Simulation summary

Formula & Symmetry & Case & Functional & Bader partial charge q on one oxygen atom lying 3.2 Å from the defect center [e] & Bader partial charge q on one silicon atom lying 3.2 Å from the defect center [e] & Bader partial charge q on one silicon atom lying 3.5 Å from the defect center [e] & Bader partial charge q on one silicon atom lying 3.7 Å from the defect center [e] & Bader partial charge q on one silicon atom lying 3.8 Å from the defect center [e] & Bader partial charge q on one silicon atom lying 4.1 Å from the defect center [e] \\
\hline
alpha-quartz SiO2 & P3221 & B on Si's site next to Zr on Si's site, charge -1 & r2SCAN & -1.47 & 3.22 & 3.22 & 3.22 & 3.22 & 3.22 \\